Calculated properties

Task: estimate the DFT-HSE06 result for ErBiO3 [Pnma] (temperature: 300).
Answer: c-axis κl at T = 300 K obtained by solving the BTE at the HSE06 level 5.27 W m⁻¹ K⁻¹